Computed values

* Na2BaP2 in I4/mmm: PET-MAD-S 1.6 (machine-learned potential) V/N 24.7 Å3/atom
* monoclinic Hg2Te2Se3S in No. 8, biaxial ε_∥ = -0.75%, (001) plane: rVV10 V/N 27.8 Å3/atom
* orthorhombic InGaPAs in No. 31: MS1 V/N 24.4 Å3/atom
* orthorhombic aluminium phosphide in No. 36: GFN1-xTB (tight binding) V/N 21.5 Å3/atom
* rhombohedral NaRuO3 in No. 167: r²SCAN V/N 10.8 Å3/atom
* rhombohedral SnGe3S2Se2 in No. 160: LDA V/N 21.2 Å3/atom
* ScInO2ClBr in Pmm2: LDA V/N 18.9 Å3/atom
* PbSn2Te3 in Immm: PET-OMat-S (machine-learned potential) V/N 33.8 Å3/atom